| Crystal | Space group | System | Functional | Result |
|---|---|---|---|---|
| Fe₅PtPd₂Ni₂ | P4mm | - | HSE06 | electronic density of states near the Fermi level (within about 0.4 eV) 0.431 states/eV per atom; spin polarization near the Fermi level -50.66 %; maximum local spin moment 3.511 Bohr magnetons |
| Ag₂TlAlS₄ | I4̄ | Pb incorporated on the Ag sublattice (PbAg) (site 1 of 2), 1 in every 8 substituted | r2SCAN | unit-cell parameter a 5.880 Å; c-axis lattice parameter 11.21 Å; average distance from the dopant site to its 4 nearest neighbors 2.819 Å; change in cell volume per atom 3.748 % |
| Hg4Zn5CdS6Te4 | Cm | - | Stillinger-Weber (force field) | polycrystalline transverse sound velocity 2.016 km/s; Debye temperature derived from elastic moduli 228.9 K |
| Al₄P₂AsSb | I4̄ | neutral antisite Al on the As sublattice (AlAs), periodic cell with 40 atoms | r2SCAN | computed width of the largest electronic gap close to EF 0.576 eV; computed gap between the highest occupied and lowest unoccupied levels 0.321 eV |